Computed values

Within r2SCAN, Sc_{Nb} (5-fold site) in tetragonal Ba2Nb5O9 (space group P4/mmm) (1/10 substitution) is found to have an energy of substitution of -2.07 eV. Cl_{Te} (next to 1 Hg and 3 Zn) in monoclinic BeHg3Zn2Te6 (space group Cm) (1/18 substitution) was studied in PET-OMat-S (machine-learned potential), where its energy of substitution equals -0.54 eV. Within PET-OMat-S (machine-learned potential), Ga_{Al} in D0c Pt3Al (1/8 substitution) is found to have an energy of substitution of 1.01 eV. Pb_{Nb} (site 1 of 3) in tetragonal Zr3Nb3C2N4 (space group P4mm) (1/12 substitution) was studied in r²SCAN+rVV10 (remark: doubtful: it includes the strain energy of another functional's geometry), where its energy of substitution equals 5.63 eV. Within r²SCAN+SOC, Ti_{Hf} in trigonal HfZrCTe (space group P-3m1) (1/8 substitution) (remark: doubtful: it includes the strain energy of another functional's geometry) is found to have an energy of substitution of 0.35 eV. Within MACE-MPA-0+D3(BJ) (machine-learned potential), B substituting for Ga in In3GaP4 (space group P-4m2) (1 in 4) is found to have an energy of substitution of 1.93 eV. Sc_{Hf} in C14 HfFe2 (1/12 substitution) was studied in PET-OMat-S (machine-learned potential), where its energy of substitution equals 0.16 eV. Within vdW-DF2, Al_{B} in hexagonal IrB (space group P6_3/mmc) (1/16 substitution) (remark: doubtful: it includes the strain energy of another functional's geometry) is found to have an energy of substitution of 0.08 eV. Se_{As} (site 3 of 4) in orthorhombic Ga6Al2As7Sb (space group Pmm2) (1/14 substitution) was studied in r2SCAN, where its energy of substitution equals 0.67 eV. Within MACE-MPA-0 (machine-learned potential), Li substituting for Co (site 1 of 2) in Co2Si (space group Pnma) (1 in 16) is found to have an energy of substitution of 0.18 eV. Zn substituting for Ga in La2Cu2Ga (space group P4/mbm) (1 in 6) was studied in HSE06 (remark: doubtful: it includes the strain energy of another functional's geometry), where its energy of substitution equals 0.62 eV. Within r2SCAN, Bi_{Ca} (site 1 of 3) in monoclinic SrCa5O6 (space group C2/m) (1/15 substitution) is found to have an energy of substitution of 6.29 eV. Cd substituting for Zn in MgZn2S3 (space group Cm) (1 in 10) was studied in LDA (remark: doubtful: it includes the strain energy of another functional's geometry), where its energy of substitution equals 0.50 eV. Lu_{Sc} in tetragonal LaScP (space group I4/mmm) (1/10 substitution) was studied in r2SCAN, where its energy of substitution equals 0.29 eV. Mg substituting for Ag in Ag3VS3Se (space group R3m) (1 in 12) was studied in r2SCAN, where its energy of substitution equals -2.25 eV. Ir_{Pt} in cubic YbPt3 (space group Pm-3m) (1/24 substitution) was studied in MACE-MPA-0 (machine-learned potential), where its energy of substitution equals 0.87 eV. Within r2SCAN, La_{Y} in hexagonal YTaN2 (space group P6_3/mmc) (1/8 substitution) is found to have an energy of substitution of 1.65 eV. Within PET-OMat-S+D3(BJ) (machine-learned potential), Sb_{Te} (site 4 of 6) in rhombohedral Cd6HgSeTe6 (space group R3m) (1/18 substitution) is found to have an energy of substitution of 0.98 eV. Hf_{Ti} in tetragonal TiRhCu2 (space group I4/mmm) (1/9 substitution) was studied in r2SCAN, where its energy of substitution equals -0.25 eV. Within MACE-MPA-0+D3(BJ) (machine-learned potential), Ir_{Nb} in cubic double perovskite Sr2AlNbO6 (1/4 substitution) is found to have an energy of substitution of 7.67 eV. Cd_{Al} (next to 6 Al and 8 Ru) in orthorhombic Ru3PtAl4 (space group Pmmm) (1/16 substitution) was studied in PET-MAD-S 1.6 (machine-learned potential), where its energy of substitution equals 2.88 eV. Within MACE-MPA-0 (machine-learned potential), As_{P} in rhombohedral SrIn2P2 (space group R-3m) (1/14 substitution) is found to have an energy of substitution of 0.03 eV. Sn_{Sb} (next to 1 Al and 3 In) in triclinic In5AlAs4Sb2 (space group P1) (1/4 substitution) was studied in LDA (remark: doubtful: it includes the strain energy of another functional's geometry), where its energy of substitution equals 0.72 eV. Within AM05, Zn substituting for Pd (next to 6 Hg and 3 La) in LaPdHg (space group P31m) (1 in 9) (remark: doubtful: it includes the strain energy of another functional's geometry) is found to have an energy of substitution of 0.62 eV. Ge_{Al} in monoclinic AlVO4 (space group P2/c) (1/4 substitution) was studied in PBEsol, where its energy of substitution equals 3.61 eV. A B-on-Zn substitution in barium zinc oxide (Ba2ZnO3) (space group C2/c, #15) (1 of 4 replaced) was studied in MACE-MPA-0 (machine-learned potential), where its energy of substitution equals -1.29 eV. Within PBEsol, H_{F} (site 1 of 2) in tetragonal Cd4OF6 (space group P4_2/nmc) (1/24 substitution) is found to have an energy of substitution of 3.69 eV. Within vdW-DF2, Li_{Ag} in tetragonal AgAl4 (space group I4/mmm) (1/5 substitution) is found to have an energy of substitution of -0.90 eV. Ca_{Ta} in C15 TaV2 (space group Fd-3m) (1/8 substitution) was studied in r²SCAN+SOC, where its energy of substitution equals 4.33 eV. Pt_{Ag} in orthorhombic AgC4N3 (space group Ima2) (1/6 substitution) was studied in OFR2 (remark: doubtful: it includes the strain energy of another functional's geometry), where its energy of substitution equals 1.08 eV. Within BLYP, Ti_{Cr} in cubic WCr2 (space group Fd-3m) (1/16 substitution) (remark: doubtful: it includes the strain energy of another functional's geometry) is found to have an energy of substitution of 0.02 eV. Within r2SCAN, Zn_{Ga} in hexagonal ordered Ga0.5Al0.5Te (space group P-6m2) (1/8 substitution) (remark: doubtful: it includes the strain energy of another functional's geometry) is found to have an energy of substitution of 0.46 eV.